Simulation summary

Compound	Space group	Functional	Remark	Energy of formation [eV per atom]
RbAuS2	Cmcm	HSE	-	-0.61
Al$_3$CuIn$_3$Ge$_2$	P-62m	r²SCAN	-	0.09
Ga$_2$V$_6$C	I4/mmm	HSE	doubtful: it includes the strain energy of another functional's geometry	-0.38
Rh$_4$LaGe$_2$	P4$_2$/mnm	HSE	doubtful: it includes the strain energy of another functional's geometry	-0.84
VTl$_2$Cl$_6$	Fm-3m	SCAN+rVV10	doubtful: it includes the strain energy of another functional's geometry	-1.37
Ir$_4$FeRu$_4$	I4/mmm	HSE	doubtful: it includes the strain energy of another functional's geometry	0.00
BiZnSrH	P3m1	BEEF-vdW	doubtful: it includes the strain energy of another functional's geometry	-0.47
Ga$_3$AlN$_2$PSb	Imm2	HSE	doubtful: it includes the strain energy of another functional's geometry	-0.14
Ga$_4$CaO$_7$	C2/c	HSE	-	-2.19
Al$_4$GaCu$_7$	P-1	PET-OMat-S (machine-learned potential)	-	-0.17
AuSr$_2$	Pnnm	GGA-PBEsol	-	-0.51
PtMoHf$_2$Si$_2$	Pmn2$_1$	r²SCAN	-	-0.88
Pb$_2$AcNaSe$_4$	I-4m2	SevenNet-l3i5 (machine-learned potential)	-	-1.14
Ni2Cu2Al2In	Amm2	HSE	doubtful: it includes the strain energy of another functional's geometry	-0.28
Cd3Hg4STe6	Cm	HSE	doubtful: it includes the strain energy of another functional's geometry	-0.40
Pd$_2$ThGe$_2$	I4/mmm	GGA-PBEsol	-	-0.86
SnV$_2$O$_6$	P-31m	r²SCAN	-	-2.32
ordered RhIn$_{0.2}$Al$_{0.8}$	P4/mmm	GGA-PBEsol	-	-0.96
InAgBa$_4$	P4/mmm	r²SCAN	-	-0.28
SnTiZr$_2$Te$_8$	P2/m	HSE06+D3(BJ)	doubtful: it includes the strain energy of another functional's geometry	-0.70
GaCd$_2$CuSe$_4$	Pmn2$_1$	r²SCAN	-	-0.65
FeYB	P4/nmm	HSE	doubtful: it includes the strain energy of another functional's geometry	-0.08
Pb$_3$Mn$_4$Sc$_4$Si	I4mm	GGA-PBEsol	-	-0.18
Nb4Co5NiAl2	Amm2	r2SCAN+rVV10	-	-0.23